DFT results

crystal, symmetry, case, theory, S at carrier concentration 1e+18 cm⁻³ and T = 300 K [μV K⁻¹], S at carrier concentration 1e+19 cm⁻³ and T = 300 K [μV K⁻¹], S at carrier concentration 1e+20 cm⁻³ and T = 300 K [μV K⁻¹], S at carrier concentration 1e+21 cm⁻³ and T = 300 K [μV K⁻¹]
Hg₂GeO₄, Fddd, p-type conduction, HSE06 with spin–orbit coupling, 732, 534, 341, 168